Relaxed structures from a DFT study of interstitial H near the interface of HfSiO4 on Si(001)

They can include metastable forms and reference structures, such as a clean host or a free molecule. Learned potentials proposed many of the starting structures, and made any amorphous part.

A periodic cell (H5Hf19O88Si123, charge +1), relaxed in r2SCAN:
235
Lattice="10.8885 0 0 0 10.8885 0 -1.2979 0.0441 32.6726" pbc="T T T"
O 9.233 1.41 0.131
O 3.569 6.813 0.059
Si 0.048 4.94 0.176
Si 4.818 5.778 0.411
Si 5.626 10.238 0.427
Si 8.061 2.448 0.613
Si 7.435 8.652 0.61
Si 10.346 0.337 0.682
Si 2.279 2.834 0.721
Si 2.571 7.963 0.688
H 0.47 5.848 1.478
Si 9.263 4.11 1.744
Si 6.446 1.228 1.768
Si 6.439 6.883 1.775
Si 3.806 4.17 1.869
Si 3.85 9.544 1.855
Si 9.176 9.583 1.882
Si 1.036 1.4 2.043
Si 1.248 6.942 2.274
Si 5.165 2.707 3.132
Si 7.883 5.519 3.075
Si 2.473 0.008 3.237
Si 7.846 0.041 3.281
Si 10.599 2.847 3.289
Si 5.132 8.161 3.28
Si 10.525 8.255 3.301
Si 2.554 5.434 3.443
Si 6.559 4.097 4.484
Si 3.806 1.403 4.581
Si 9.22 1.44 4.603
Si 9.186 6.822 4.584
Si 6.499 9.547 4.626
Si 1.096 9.573 4.619
Si 1.073 4.122 4.697
Si 3.86 6.852 4.735
Si 10.611 0.07 5.945
Si 5.145 0.04 5.965
Si 2.442 2.725 5.989
Si 7.873 2.786 5.952
Si 5.242 5.441 5.965
Si 10.573 5.503 5.979
Si 2.432 8.212 6.01
Si 7.857 8.182 5.976
Si 6.518 1.408 7.305
Si 3.826 4.108 7.306
Si 9.232 4.127 7.344
Si 1.054 6.851 7.335
Si 9.25 9.567 7.289
Si 1.076 1.384 7.36
Si 6.539 6.815 7.372
Si 3.794 9.581 7.359
Si 7.881 0.031 8.647
Si 2.446 5.479 8.648
Si 2.432 0.034 8.731
Si -0.29 2.76 8.701
Si 5.172 2.76 8.676
Si 7.896 5.471 8.739
Si -0.293 8.22 8.678
Si 5.153 8.193 8.705
Si 3.827 1.414 10.044
Si 9.212 1.383 10.035
Si 1.105 4.13 10.033
Si 6.543 9.563 10.044
Si 6.508 4.104 10.076
Si 3.77 6.829 10.053
Si 9.257 6.866 10.06
Si 1.062 9.541 10.069
Si -0.321 0.018 11.386
Si 5.184 0.048 11.394
Si 7.846 2.711 11.428
Si 2.492 2.793 11.393
Si -0.251 5.503 11.383
Si 5.138 5.482 11.415
Si 2.418 8.178 11.44
Si 7.886 8.203 11.431
Si 1.101 1.391 12.637
Si 9.245 4.127 12.668
Si 3.829 9.568 12.726
Si 3.827 4.133 12.836
Si 1.068 6.818 12.837
Si 6.492 6.843 12.772
Si 9.229 9.57 12.811
Si 6.486 1.366 12.857
Si -0.233 2.767 13.934
Si 2.437 0.052 14.011
Si 7.85 5.41 14.048
Si 5.165 8.255 14.148
Si 5.148 2.756 14.249
Si 2.465 5.485 14.214
Si -0.325 8.186 14.175
Si 7.846 10.875 14.22
Si 9.316 1.46 15.301
Si 1.05 4.046 15.425
Si 9.083 6.832 15.438
Si 1.147 9.577 15.41
Si 3.663 1.389 15.512
Si 6.599 4.085 15.582
Si 3.853 6.881 15.556
Si 6.518 9.505 15.692
Si -0.133 0.206 16.617
Si -0.505 5.311 16.59
Si 5.619 5.884 16.721
Si 8.353 2.977 16.801
Si 2.731 8.534 16.828
Si 4.892 10.797 16.83
Si 2.009 2.455 16.894
Si 7.316 7.553 16.891
O 9.355 4.213 17.256
O 0.895 1.285 17.385
O 3.844 9.646 17.528
H 9.973 10.344 17.629
O 0.318 6.193 17.674
O 5.349 0.825 18.115
O 8.194 2.048 18.103
H 5.245 5.528 18.112
O 2.064 8.216 18.289
O 2.374 2.995 18.375
O 7.621 7.545 18.503
Hf 0.57 7.173 19.317
O 3.137 0.646 19.621
Si 4.769 1.003 19.61
O -0.33 0.457 19.842
O 9.896 8.568 19.776
Hf 3.181 9.419 19.894
Hf 8.821 1.729 19.96
Hf 1.502 2.101 19.976
O 9.799 5.889 20.009
O -0.133 3.262 20.145
O 4.142 7.736 20.091
O 5.077 2.45 20.234
O 4.318 5.05 20.247
O 7.495 0.391 20.306
O 1.93 6.255 20.327
O 1.254 9.22 20.346
Hf 8.232 7.294 20.364
O 8.306 3.643 20.456
Si -0.246 9.848 20.51
O 5.185 10.538 20.475
Si 9.699 4.392 20.722
Si 3.502 6.373 20.733
Si 4.224 3.623 21.003
O 2.685 3.17 21.094
O 7.582 8.988 21.276
Si 6.605 10.363 21.441
O 7.031 6.228 21.659
O 1.371 0.952 21.889
O 9.316 1.666 22.115
O 3.153 9.757 22.057
O -0.643 9.909 22.074
O 9.947 4.732 22.297
O 3.607 6.572 22.316
O 9.281 7.361 22.356
O 4.887 3.886 22.496
O 5.719 9.24 22.611
Si 2.651 0.294 22.713
O 6.897 0.562 22.659
O 3.826 1.345 22.918
Si 7.999 1.665 23.127
Si 9.648 6.032 23.227
Hf 7.328 8 23.194
Hf -0.197 0.404 23.309
Hf 6.538 5.045 23.315
Hf 4.114 8.188 23.325
O 7.301 3.1 23.377
O 5.721 6.96 23.904
O 2.058 7.99 24.02
O 8.234 5.891 24.057
O 1.838 10.901 24.103
Hf 4.583 2.671 24.18
O 0.028 6.173 24.196
O 8.886 0.99 24.358
O 7.823 9.126 24.672
Si 1.332 6.809 24.884
O 5.678 1.298 25.019
O -0.243 10.018 24.956
O 5.62 4.383 25.174
O 2.44 5.662 25.215
O 3.947 9.2 25.179
O 3.024 3.107 25.321
Hf 1.72 9.428 25.707
Hf 8.848 10.311 25.786
Si 2.535 4.378 26.195
O 0.96 7.67 26.208
Si 5.902 1.09 26.58
Si 4.518 9.265 26.697
O 7.434 0.654 26.924
O 1.074 4.259 26.925
O -1.06 1.171 26.952
O 5.657 8.175 27.074
O 5.035 10.735 27.084
Hf 5.716 4.416 27.194
O 1.204 10.606 27.233
O 5.641 2.489 27.314
O 3.59 4.593 27.447
O 8.98 9.169 27.406
O 3.166 9.08 27.556
Si 0.207 0.764 27.812
O 7.626 4.715 27.764
O 1.137 1.999 28.393
O 5.183 6.142 28.639
Si 5.8 7.648 28.624
Hf 8.402 1.077 28.669
Hf 0.612 4.077 28.767
O 9.581 3.201 28.888
Si 8.471 8.878 28.898
Si 8.658 4.589 28.996
O 7.384 7.664 29.004
O 3.543 0.825 29.078
O -0.911 5.604 29.081
O -0.593 0.292 29.182
O 7.846 10.251 29.479
Si 2.311 1.68 29.577
O 5.266 3.808 29.552
O 1.629 5.71 29.627
O 4.913 8.557 29.608
Hf 3.342 9.75 29.643
Hf 3.691 5.035 29.675
O 7.184 2.059 29.794
O -1.083 8.488 29.812
O 2.41 3.295 29.893
O 1.599 8.735 29.941
Si 6.556 3.384 30.428
O 7.759 4.523 30.368
Hf 0.204 7.017 30.364
O 1.566 0.655 30.606
Hf 0.182 10.094 30.726
O 3.972 5.393 31.575
O 3.828 10.24 31.563
O -0.954 6.08 31.73
H 6.576 8.296 31.918
O 6.1 3.177 31.96
O -1.037 10.786 32.049
O 0.363 8.406 32.062
H 1.755 2.16 32.362
O -0.143 3.832 32.598

A periodic cell (H5Hf19O88Si123, charge +1), relaxed in r2SCAN:
235
Lattice="10.8885 0 0 0 10.8885 0 -1.2979 0.0441 32.6726" pbc="T T T"
O 9.174 1.41 0.148
O 3.538 6.775 0.091
Si 4.816 5.757 0.427
Si 5.585 10.21 0.426
Si 2.383 2.778 0.648
Si 7.382 8.621 0.625
Si 10.286 0.334 0.685
Si 7.996 2.438 0.656
Si 2.563 7.986 0.685
O 0.658 5.749 0.843
H 9.614 4.832 0.91
Si 6.364 1.201 1.728
Si 6.386 6.869 1.82
Si 3.807 9.571 1.835
Si 3.764 4.17 1.892
Si 9.117 9.569 1.88
Si 0.967 1.476 1.978
Si 9.019 4.027 1.996
Si 1.122 6.833 2.068
Si 5.091 2.67 3.139
Si 2.377 0.025 3.186
Si 7.695 5.473 3.224
Si 10.448 8.148 3.211
Si 7.775 0.033 3.263
Si 10.527 2.828 3.335
Si 5.044 8.158 3.278
Si 2.441 5.452 3.395
Si 1.001 9.519 4.537
Si 3.717 1.377 4.573
Si 9.153 1.404 4.615
Si 6.402 4.06 4.575
Si 9.099 6.804 4.593
Si 6.428 9.54 4.617
Si 1.015 4.12 4.697
Si 3.754 6.84 4.715
Si 10.535 0.007 5.922
Si 5.07 0.025 5.958
Si 2.37 2.713 5.987
Si 7.8 2.758 5.966
Si 5.102 5.427 5.999
Si 10.501 5.491 5.979
Si 2.345 8.212 5.982
Si 7.783 8.175 5.977
Si 0.998 1.35 7.332
Si 6.442 1.386 7.312
Si 3.723 4.089 7.339
Si 9.163 4.11 7.343
Si 0.979 6.846 7.326
Si 9.175 9.545 7.298
Si 3.716 9.564 7.345
Si 6.455 6.8 7.362
Si 2.364 0.022 8.719
Si 7.811 0.015 8.651
Si 5.103 2.748 8.681
Si 10.532 2.735 8.687
Si 2.356 5.473 8.66
Si 7.823 5.46 8.729
Si 5.079 8.182 8.698
Si 10.525 8.204 8.681
Si 3.758 1.399 10.042
Si 9.147 1.37 10.032
Si 1.027 4.111 10.033
Si 6.474 9.547 10.043
Si 6.445 4.093 10.074
Si 3.703 6.817 10.05
Si 9.188 6.849 10.058
Si 0.999 9.531 10.063
Si 5.123 0.04 11.392
Si 7.788 2.704 11.425
Si 2.431 2.786 11.391
Si -0.32 5.488 11.384
Si 5.079 5.475 11.411
Si 2.358 8.171 11.436
Si 7.826 8.193 11.429
Si -0.378 10.9 11.381
Si 1.044 1.383 12.636
Si 9.185 4.115 12.674
Si 3.772 9.559 12.725
Si 3.773 4.126 12.832
Si 1.012 6.808 12.829
Si 6.438 6.831 12.77
Si 9.176 9.563 12.805
Si 6.432 1.359 12.852
Si -0.285 2.761 13.938
Si 2.387 0.047 14.008
Si 7.798 5.404 14.052
Si 5.118 8.251 14.142
Si 5.103 2.756 14.245
Si 2.417 5.483 14.208
Si -0.372 8.183 14.168
Si 7.801 10.874 14.215
Si 9.268 1.456 15.309
Si 1.007 4.042 15.421
Si 9.042 6.828 15.432
Si 1.101 9.573 15.41
Si 3.623 1.385 15.503
Si 6.553 4.081 15.59
Si 3.813 6.877 15.551
Si 6.478 9.498 15.681
Si -0.172 0.206 16.62
Si -0.539 5.315 16.587
Si 5.579 5.888 16.723
Si 8.316 2.983 16.809
Si 2.702 8.539 16.816
Si 4.864 10.8 16.817
Si 1.976 2.452 16.883
Si 7.283 7.552 16.887
O 9.317 4.223 17.258
O 0.863 1.285 17.378
O 3.814 9.654 17.524
H 9.941 10.353 17.644
O 0.291 6.197 17.669
O 5.343 0.822 18.1
O 8.177 2.068 18.124
H 5.204 5.538 18.114
O 2.052 8.218 18.285
O 2.358 2.991 18.362
O 7.613 7.55 18.499
Hf 0.573 7.172 19.31
O 3.148 0.654 19.624
Si 4.782 1.008 19.6
O 9.911 8.578 19.775
O -0.315 0.469 19.852
Hf 3.185 9.425 19.873
Hf 8.837 1.747 19.965
Hf 1.516 2.11 19.976
O 9.806 5.894 20.012
O -0.126 3.268 20.146
O 4.148 7.745 20.071
O 5.094 2.459 20.214
O 4.331 5.063 20.229
O 7.515 0.404 20.311
O 1.939 6.257 20.32
Hf 8.248 7.306 20.348
O 1.268 9.23 20.351
O 8.318 3.655 20.49
Si -0.231 9.857 20.513
O 5.206 10.547 20.466
Si 9.717 4.401 20.733
Si 3.512 6.383 20.718
Si 4.246 3.636 20.986
O 2.708 3.18 21.085
O 7.611 8.998 21.268
Si 6.625 10.367 21.432
O 7.057 6.246 21.654
O 1.402 0.964 21.896
O 9.333 1.68 22.129
O 3.177 9.761 22.051
O -0.621 9.922 22.08
O 9.993 4.745 22.303
O 3.627 6.587 22.3
O 9.311 7.371 22.359
O 4.926 3.906 22.468
O 5.746 9.24 22.597
Si 2.689 0.302 22.708
O 6.923 0.548 22.667
O 3.88 1.34 22.9
Si 8.016 1.656 23.137
Si 9.688 6.046 23.231
Hf 7.361 8.01 23.183
Hf -0.162 0.417 23.309
Hf 6.566 5.066 23.301
Hf 4.141 8.198 23.311
O 7.264 3.065 23.399
O 5.751 6.963 23.892
O 8.27 5.883 24.049
O 2.102 7.999 24.04
Hf 4.701 2.648 24.138
O 1.88 10.914 24.102
O 0.067 6.191 24.207
O 8.914 0.991 24.366
O 7.865 9.12 24.672
Si 1.377 6.813 24.902
O 5.727 1.259 25.041
O -0.195 10.028 24.956
O 5.689 4.395 25.169
O 2.499 5.674 25.218
O 4.006 9.245 25.156
O 3.139 3.116 25.265
Hf 1.768 9.442 25.704
Hf 8.893 10.305 25.782
Si 2.639 4.365 26.162
O 1.007 7.678 26.226
Si 5.961 1.084 26.601
Si 4.572 9.288 26.674
O 7.484 0.613 26.938
O 1.172 4.21 26.879
O -1.013 1.183 26.964
O 5.729 8.21 27.035
O 5.058 10.758 27.132
Hf 5.815 4.428 27.174
O 1.266 10.634 27.228
O 5.778 2.496 27.333
O 3.692 4.561 27.421
O 9.064 9.165 27.398
O 3.218 9.075 27.525
O 7.722 4.788 27.729
Si 0.259 0.777 27.819
O 1.18 2.011 28.419
O 5.252 6.17 28.596
Si 5.876 7.671 28.581
Hf 8.454 1.092 28.669
Hf 0.711 4.1 28.723
O 9.676 3.278 28.832
Si 8.535 8.893 28.884
Si 8.757 4.659 28.955
O 7.456 7.674 28.973
O 3.57 0.875 29.13
O -0.802 5.682 29.058
O -0.544 0.297 29.189
O 1.805 5.79 29.406
O 7.894 10.263 29.458
Si 2.329 1.717 29.63
O 5.407 3.85 29.557
O 5.006 8.595 29.567
Hf 3.446 9.791 29.603
Hf 3.805 5.033 29.654
O -1.029 8.508 29.808
O 1.665 8.823 29.841
O 7.327 2.114 29.851
O 2.47 3.339 29.888
Hf 0.459 7.145 30.101
O 7.885 4.604 30.342
Si 6.695 3.453 30.462
O 1.551 0.739 30.672
Hf 0.203 10.141 30.771
O 3.81 10.205 31.542
O 3.959 5.41 31.568
H 6.505 8.24 31.934
O 6.201 3.282 31.984
O 0.425 8.336 31.954
O 0.292 3.739 32.105
Si -0.103 5.303 32.103
O -1.077 10.753 32.058
H 2.027 1.932 32.605

A periodic cell (H5Hf19O88Si123, net moment 1 μB), relaxed in r2SCAN:
235
Lattice="10.8885 0 0 0 10.8885 0 -1.2979 0.0441 32.6726" pbc="T T T"
O 9.245 1.402 0.145
O 3.601 6.824 0.075
Si 4.827 5.769 0.425
Si 5.624 10.233 0.456
Si 8.116 2.491 0.641
Si 7.441 8.647 0.64
Si 10.352 0.329 0.706
Si 2.4 2.72 0.718
Si 2.535 7.915 0.707
H 0.216 5.911 1.43
Si 9.39 4.116 1.746
Si 6.466 1.247 1.752
Si 6.47 6.852 1.788
Si 3.805 4.163 1.883
Si 3.835 9.509 1.856
Si 9.185 9.577 1.914
Si 1.058 1.386 2.06
Si 1.114 6.848 2.174
Si 5.182 2.709 3.138
Si 7.937 5.479 3.072
Si 7.845 0.046 3.284
Si 10.608 2.818 3.313
Si 5.136 8.134 3.276
Si 10.562 8.256 3.317
Si 2.484 10.875 3.253
Si 2.498 5.44 3.396
Si 6.579 4.097 4.487
Si 3.821 1.395 4.581
Si 9.232 1.419 4.62
Si 9.201 6.821 4.58
Si 6.501 9.533 4.619
Si 1.1 9.57 4.641
Si 1.087 4.104 4.699
Si 3.834 6.824 4.706
Si 5.232 5.429 5.949
Si 5.153 0.026 5.965
Si 10.615 0.055 5.967
Si 2.455 2.714 5.993
Si 7.882 2.776 5.955
Si 10.582 5.49 5.974
Si 2.438 8.195 6.008
Si 7.864 8.17 5.973
Si 6.528 1.394 7.306
Si 3.835 4.095 7.309
Si 9.241 4.118 7.344
Si 1.062 6.834 7.336
Si 9.255 9.547 7.299
Si 1.082 1.377 7.366
Si 6.534 6.804 7.359
Si 3.799 9.565 7.358
Si 2.438 0.019 8.731
Si 7.888 0.016 8.651
Si 5.181 2.745 8.677
Si -0.283 2.752 8.706
Si 2.452 5.463 8.651
Si 7.896 5.461 8.731
Si -0.287 8.199 8.682
Si 5.159 8.18 8.705
Si 3.833 1.399 10.045
Si 9.22 1.37 10.037
Si 1.112 4.118 10.038
Si 6.549 9.549 10.046
Si 6.516 4.091 10.076
Si 3.776 6.816 10.053
Si 9.259 6.848 10.06
Si 1.068 9.526 10.07
Si 5.19 0.034 11.397
Si 7.853 2.698 11.43
Si 2.499 2.778 11.395
Si -0.247 5.489 11.387
Si 5.145 5.468 11.416
Si 2.424 8.163 11.442
Si 7.893 8.189 11.433
Si -0.314 10.892 11.388
Si 1.108 1.375 12.639
Si 9.252 4.111 12.674
Si 3.835 9.553 12.729
Si 3.834 4.118 12.838
Si 1.073 6.805 12.839
Si 6.499 6.827 12.774
Si 9.237 9.556 12.813
Si 6.493 1.352 12.859
Si -0.225 2.751 13.938
Si 2.444 0.037 14.014
Si 7.857 5.396 14.052
Si 5.172 8.24 14.15
Si 2.471 5.47 14.215
Si -0.318 8.172 14.179
Si 7.854 10.861 14.222
Si 5.156 2.741 14.252
Si 9.324 1.445 15.306
Si 1.058 4.03 15.429
Si 9.091 6.817 15.442
Si 1.155 9.563 15.416
Si 3.67 1.373 15.516
Si 6.607 4.07 15.587
Si 3.86 6.866 15.558
Si 6.526 9.489 15.694
Si -0.124 0.192 16.623
Si -0.497 5.295 16.593
Si 5.627 5.87 16.724
Si 8.361 2.962 16.805
Si 2.739 8.518 16.831
Si 4.899 10.78 16.831
Si 2.018 2.441 16.899
Si 7.324 7.539 16.895
O 9.364 4.198 17.263
O 0.902 1.272 17.396
O 3.852 9.629 17.535
H 9.982 10.33 17.635
O 0.326 6.175 17.681
O 5.359 0.806 18.118
O 8.202 2.036 18.11
H 5.254 5.518 18.116
O 2.074 8.199 18.294
O 2.383 2.979 18.381
O 7.628 7.531 18.509
Hf 0.577 7.159 19.321
O 3.145 0.628 19.622
Si 4.778 0.985 19.612
O -0.322 0.441 19.846
O 9.905 8.554 19.779
Hf 3.19 9.401 19.895
Hf 8.83 1.713 19.965
Hf 1.508 2.081 19.977
O 9.806 5.874 20.012
O -0.123 3.248 20.149
O 4.151 7.718 20.093
O 5.084 2.434 20.23
O 4.322 5.032 20.249
O 7.502 0.376 20.309
O 1.937 6.242 20.335
O 1.263 9.207 20.347
Hf 8.237 7.279 20.37
O 8.315 3.628 20.46
Si -0.237 9.833 20.515
O 5.194 10.523 20.479
Si 9.709 4.377 20.726
Si 3.51 6.357 20.739
Si 4.23 3.605 21.004
O 2.691 3.152 21.096
O 7.592 8.975 21.28
Si 6.614 10.349 21.448
O 7.036 6.212 21.657
O 1.381 0.931 21.89
O 9.329 1.648 22.116
O 3.162 9.738 22.057
O -0.634 9.891 22.078
O 9.958 4.719 22.301
O 3.62 6.555 22.32
O 9.288 7.346 22.355
O 4.898 3.864 22.493
O 5.73 9.229 22.615
Si 2.661 0.275 22.715
O 6.909 0.552 22.663
O 3.837 1.326 22.908
Si 8.016 1.652 23.131
Si 9.655 6.02 23.229
Hf 7.34 7.987 23.202
Hf -0.185 0.381 23.321
Hf 6.545 5.025 23.319
Hf 4.125 8.175 23.332
O 7.327 3.091 23.376
O 5.731 6.947 23.907
O 2.077 7.974 24.029
O 8.24 5.88 24.056
O 1.851 10.885 24.107
Hf 4.577 2.655 24.184
O 0.034 6.171 24.195
O 8.902 0.976 24.36
O 7.837 9.12 24.67
Si 1.341 6.798 24.889
O 5.677 1.283 25.017
O -0.232 10.001 24.959
O 5.608 4.365 25.153
O 2.437 5.639 25.21
O 3.971 9.197 25.173
O 3.013 3.085 25.311
Hf 1.744 9.414 25.731
Hf 8.865 10.296 25.803
Si 2.53 4.356 26.196
O 0.969 7.658 26.212
Si 5.913 1.078 26.579
Si 4.529 9.256 26.698
O 7.445 0.645 26.92
O 1.071 4.23 26.92
O -1.055 1.151 26.957
O 5.662 8.158 27.067
O 5.049 10.724 27.092
Hf 5.713 4.409 27.182
O 1.202 10.602 27.231
O 5.654 2.48 27.306
O 3.592 4.575 27.433
O 8.992 9.146 27.409
O 3.164 9.079 27.534
O 7.644 4.73 27.637
Si 0.207 0.752 27.83
O 1.128 1.99 28.411
O 5.2 6.115 28.624
Si 5.808 7.625 28.618
Hf 8.405 1.075 28.678
O 9.561 3.215 28.835
Hf 0.606 4.073 28.768
Si 8.654 4.618 28.892
Si 8.481 8.864 28.907
O -0.907 5.617 29.001
O 7.392 7.651 28.996
O 3.529 0.822 29.087
O -0.597 0.281 29.194
O 5.253 3.773 29.548
O 7.839 10.241 29.463
Si 2.301 1.675 29.602
O 1.656 5.711 29.565
O 4.914 8.533 29.593
Hf 3.692 5.015 29.686
Hf 3.361 9.752 29.674
O 7.212 2.077 29.807
O -1.085 8.479 29.83
O 2.407 3.291 29.902
O 1.624 8.754 29.93
O 7.697 4.606 30.219
Hf 0.244 7.001 30.347
Si 6.571 3.411 30.417
O 1.553 0.66 30.631
Hf 0.183 10.078 30.753
O 3.969 5.384 31.575
O 3.849 10.233 31.574
O -0.683 5.9 31.69
H 6.584 8.307 31.943
O 6.184 3.241 31.969
O 0.379 8.382 32.042
O -1.043 10.761 32.067
O 0.093 3.588 32.362
Si -1.265 4.524 32.35
H 2.025 1.925 32.587

A periodic cell (H5Hf19O88Si123, net moment 1 μB), relaxed in r2SCAN:
235
Lattice="10.8885 0 0 0 10.8885 0 -1.2979 0.0441 32.6726" pbc="T T T"
O 1.187 3.919 0.044
O 9.175 1.303 0.087
Si 0.226 5.2 0.439
Si 4.72 5.761 0.382
Si 5.615 10.217 0.445
Si 8.081 2.416 0.589
Si 7.422 8.623 0.609
Si 10.327 0.299 0.679
Si 2.248 2.86 0.741
Si 2.489 7.897 0.712
Si 9.312 4.094 1.65
Si 6.339 6.861 1.7
Si 6.457 1.206 1.771
Si 3.825 9.487 1.842
Si 3.815 4.128 1.891
Si 9.173 9.528 1.894
Si 1.003 1.4 2.043
Si 1.066 6.694 2.07
Si 7.594 5.209 2.749
Si 5.143 2.644 3.142
Si 10.586 8.189 3.24
Si 2.456 10.873 3.213
Si 7.851 0.01 3.28
Si 10.555 2.847 3.294
Si 5.122 8.133 3.284
Si 2.495 5.414 3.382
H 8.461 6.158 3.832
Si 6.505 4.031 4.481
Si 3.784 1.357 4.583
Si 9.217 1.414 4.605
Si 1.097 9.532 4.58
Si 6.504 9.517 4.626
Si 1.072 4.095 4.69
Si 3.816 6.814 4.697
Si 9.397 7.007 4.844
Si 10.618 0.038 5.927
Si 7.879 2.774 5.947
Si 5.222 5.428 5.94
Si 5.149 0.017 5.965
Si 2.442 2.705 5.989
Si 2.436 8.194 5.997
Si 10.647 5.473 6.057
Si 7.857 8.229 6.059
Si 6.522 1.4 7.306
Si 3.83 4.094 7.307
Si 9.264 9.596 7.336
Si 1.076 1.359 7.353
Si 9.236 4.108 7.354
Si 1.104 6.843 7.38
Si 6.53 6.791 7.368
Si 3.8 9.555 7.357
Si 2.438 0.015 8.729
Si 7.891 0.053 8.679
Si -0.281 2.741 8.707
Si 5.178 2.749 8.678
Si 2.485 5.468 8.683
Si 7.897 5.457 8.74
Si -0.281 8.21 8.691
Si 5.161 8.177 8.713
Si 3.832 1.4 10.044
Si 1.117 4.115 10.038
Si 6.553 9.555 10.048
Si 9.225 1.389 10.066
Si 6.515 4.091 10.085
Si 3.797 6.819 10.084
Si 9.262 6.853 10.063
Si 1.073 9.53 10.082
Si 5.192 0.037 11.398
Si 7.855 2.712 11.448
Si 2.502 2.779 11.399
Si -0.243 5.49 11.386
Si 5.16 5.47 11.437
Si 7.896 8.193 11.437
Si -0.309 10.896 11.399
Si 2.43 8.168 11.454
Si 1.113 1.38 12.647
Si 9.256 4.125 12.684
Si 3.84 9.56 12.737
Si 3.838 4.119 12.845
Si 1.076 6.806 12.844
Si 6.511 6.833 12.788
Si 9.24 9.557 12.82
Si 6.493 1.355 12.864
Si -0.222 2.757 13.942
Si 2.448 0.042 14.022
Si 7.867 5.406 14.068
Si 2.474 5.472 14.22
Si -0.315 8.174 14.186
Si 5.176 8.246 14.158
Si 7.855 10.864 14.227
Si 5.158 2.744 14.26
Si 9.326 1.45 15.307
Si 1.061 4.034 15.434
Si 1.159 9.566 15.421
Si 3.672 1.378 15.525
Si 9.098 6.825 15.459
Si 6.61 4.074 15.593
Si 3.863 6.869 15.563
Si 6.528 9.495 15.702
Si -0.124 0.196 16.625
Si -0.492 5.296 16.602
Si 5.628 5.874 16.73
Si 8.363 2.964 16.808
Si 2.74 8.521 16.838
Si 4.9 10.784 16.84
Si 2.018 2.444 16.905
Si 7.324 7.544 16.903
O 9.367 4.197 17.269
O 0.902 1.275 17.398
O 3.854 9.632 17.541
H 9.981 10.334 17.635
O 0.335 6.17 17.69
O 5.356 0.813 18.125
O 8.202 2.032 18.108
H 5.254 5.521 18.122
O 2.074 8.201 18.3
O 2.382 2.982 18.387
O 7.622 7.535 18.517
Hf 0.576 7.16 19.329
O 3.141 0.632 19.628
Si 4.774 0.989 19.619
O -0.324 0.442 19.846
O 9.903 8.554 19.782
Hf 3.188 9.404 19.903
Hf 8.827 1.711 19.965
Hf 1.506 2.085 19.984
O 9.803 5.875 20.015
O 4.147 7.72 20.105
O 5.08 2.436 20.243
O -0.126 3.25 20.152
O 7.499 0.374 20.308
O 4.321 5.033 20.259
O 1.935 6.242 20.342
Hf 8.233 7.279 20.378
O 1.26 9.207 20.352
O 8.311 3.628 20.454
Si -0.24 9.834 20.518
O 5.19 10.524 20.482
Si 9.702 4.377 20.726
Si 3.508 6.356 20.748
Si 4.227 3.606 21.017
O 2.687 3.156 21.103
O 7.588 8.976 21.284
Si 6.611 10.35 21.45
O 7.032 6.213 21.665
O 1.376 0.935 21.894
O 9.324 1.651 22.113
O 3.158 9.746 22.062
O -0.639 9.893 22.079
O 9.945 4.717 22.302
O 3.615 6.552 22.329
O 9.283 7.347 22.359
O 4.89 3.867 22.508
O 5.724 9.231 22.616
Si 2.656 0.282 22.721
O 6.904 0.557 22.66
O 3.828 1.337 22.92
Si 8.01 1.656 23.129
Si 9.647 6.019 23.231
Hf 7.333 7.988 23.205
Hf -0.191 0.384 23.322
Hf 6.538 5.026 23.334
Hf 4.12 8.177 23.333
O 7.327 3.098 23.376
O 5.725 6.952 23.912
O 2.066 7.978 24.021
O 8.236 5.884 24.064
O 1.844 10.889 24.111
Hf 4.566 2.663 24.202
O 0.03 6.165 24.192
O 8.896 0.981 24.358
O 7.826 9.126 24.669
Si 1.334 6.8 24.883
O 5.672 1.282 25.012
O -0.241 10.003 24.958
O 5.61 4.368 25.169
O 2.433 5.643 25.205
O 3.96 9.189 25.174
O 2.997 3.09 25.325
Hf 1.736 9.412 25.727
Hf 8.855 10.303 25.799
Si 2.513 4.367 26.199
O 0.961 7.657 26.206
Si 5.901 1.077 26.577
Si 4.522 9.249 26.698
O 7.436 0.658 26.919
O -1.06 1.154 26.947
O 1.053 4.255 26.924
O 5.655 8.152 27.069
O 5.048 10.714 27.083
Hf 5.703 4.405 27.212
O 1.196 10.597 27.229
O 5.61 2.477 27.294
O 3.574 4.591 27.437
O 8.976 9.149 27.403
O 3.157 9.075 27.536
O 7.618 4.694 27.743
Si 0.202 0.754 27.818
O 1.129 1.993 28.385
O 5.178 6.129 28.637
Si 5.799 7.633 28.625
Hf 8.401 1.071 28.675
Hf 0.585 4.073 28.772
O 9.556 3.177 28.888
Si 8.476 8.862 28.904
Si 8.635 4.571 28.996
O 7.384 7.651 29
O 3.539 0.827 29.058
O -0.933 5.581 29.073
O -0.595 0.284 29.183
O 5.236 3.791 29.528
O 7.845 10.237 29.471
Si 2.308 1.676 29.568
O 1.608 5.696 29.618
O 4.91 8.552 29.594
Hf 3.66 5.028 29.671
Hf 3.347 9.759 29.668
O 7.148 2.044 29.758
O -1.075 8.479 29.809
O 2.396 3.289 29.884
O 1.622 8.744 29.959
O 7.707 4.512 30.337
Si 6.525 3.364 30.414
Hf 0.185 6.994 30.417
O 1.576 0.647 30.598
Hf 0.19 10.082 30.734
O 3.931 5.367 31.564
O 3.846 10.249 31.565
O -0.976 6.089 31.723
O 6.076 3.125 31.939
H 6.568 8.285 31.913
O -1.026 10.786 32.049
O 0.335 8.432 32.071
H 1.662 2.193 32.331
O 2.142 6.788 32.648
